1. MgZnSSe in R3m, No. 160: TASK calculated E<sub>g</sub> 3.2 eV
2. Ni<sub>9</sub>ZnSn<sub>2</sub> in P4/mmm, No. 123: PET-OMat-S (machine-learned potential) formation enthalpy -0.2 eV per atom
3. Lu2AlSi2 in Immm: SCAN+rVV10 density of states within about 0.2 eV of the Fermi energy 0.422 states/eV per atom
4. Ga<sub>2</sub>Al<sub>2</sub>NP<sub>3</sub> in P3m1, No. 156, +1.5% [0001] uniaxial strain: B3PW91 calculated lowest direct band-gap energy E<sub>dir</sub> 1.219 eV
5. W7Ni in Im-3m: DFT-HSE06 wavenumber of the lowest-lying optical phonon at the Brillouin zone centre (negative if imaginary) 40.58 cm-1
6. GeSiO<sub>3</sub> in P2/c, No. 13: DFT-PBEsol volumetric mass density 3.494 g/cc, mean nearest-neighbour (NN) spacing 1.677 Å, lattice parameter a 11.40 Å, b-axis lattice constant 6.808 Å, cell length c 12.77 Å, β (conventional cell) 121.1 deg
7. Al<sub>8</sub>C<sub>2</sub>S<sub>7</sub>O in Cm, No. 8, (010)-plane biaxial strain: -1.5%: DD-RSH-CAM calculated lowest direct band-gap energy E<sub>dir</sub> 3.610 eV
8. PbSnCdSe3 in I4mm: PBEsol+SOC (remark: doubtful: it includes the strain energy of another functional's geometry) formation enthalpy -0.4 eV per atom